Calculated properties

a-InGaZnO₄, O atom (neighbours Ga at 1.83 Å (which has 4 O), Zn at 1.90 Å (4 O), In at 2.17 Å (5 O)), no defects, quench #4; r²SCAN ΔSCF (remark: not checked against measurements; a learned potential made the glass); oxygen 1s core-level binding energy minus its mean value in the film without defects 0.22 eV